[DFT-PBE] tungsten diselenide, 2D sheet: electron affinity = 3.41 eV
[DFT-HSE06] indium monosulfide, 2D sheet: electron affinity = 4.30 eV
[rSCAN] GeCrTe3, 2D sheet: electron affinity = 4.59 eV
[DFT-PBE] BiAsSeTe2, sheet: electron affinity = 4.47 eV
[DFT-PBEsol] SnPtSe4, 2D sheet, +1% biaxial strain in its plane: electron affinity = 4.65 eV
[HSE06@PBE] InSbS3, sheet, on the lattice of InSbSe3 (remark: doubtful): electron affinity = 4.98 eV
[rSCAN] Cd2SbI, 2D sheet (remark: doubtful): electron affinity = 3.95 eV
[DFT-PBE] Cr2F3Cl3, sheet (remark: doubtful): electron affinity = 4.55 eV
[HSEsol] WMoS4, 2D sheet, -1.5% biaxial strain in its plane: electron affinity = 3.75 eV
[DFT-PBE] Hf2TiS6, sheet: electron affinity = 5.79 eV
[DFT-HSE06] Sc2Ge2Se5, sheet, +2% biaxial strain in its plane: electron affinity = 4.85 eV
[PBE+SOC] TiSTe, 2D sheet, +3% biaxial strain in its plane (remark: doubtful): electron affinity = 4.94 eV
[DFT-PBEsol] InScSTe2, 2D sheet, +1% biaxial strain in its plane (remark: doubtful): electron affinity = 4.72 eV
[rev-vdW-DF2] SnGeO2, 2D sheet: electron affinity = 4.04 eV
[DFT-PBEsol] ZrSn2PtSe8, sheet, +1.5% biaxial strain in its plane: electron affinity = 5.56 eV
[DFT-PBE] In2GaAl3S9, sheet, on the lattice of In2GaSb3S9 (remark: doubtful): electron affinity = 5.02 eV
[vdW-DF2] NiClI, 2D sheet, +1% biaxial strain in its plane (remark: doubtful): electron affinity = 6.21 eV
[DFT-PBEsol] ScSb3Se4Te2, 2D sheet (remark: doubtful): electron affinity = 4.41 eV
[PBE0@PBE] As4Se3S3, 2D sheet, +4% uniaxial strain along a shortest lattice vector, other dimensions held (remark: doubtful): electron affinity = 2.98 eV
[MS2] zirconium disulfide, 2D sheet: electron affinity = 5.23 eV
[DFT-PBE] AgNbCl6, 2D sheet: electron affinity = 5.27 eV
[HSE06@PBE] W2SSe3, 2D sheet (remark: doubtful): electron affinity = 3.03 eV
[DFT-HSE06] GeBi2STe3, 2D sheet (remark: doubtful): electron affinity = 4.88 eV
[r²SCAN+rVV10] Sn3GeO4, sheet: electron affinity = 2.61 eV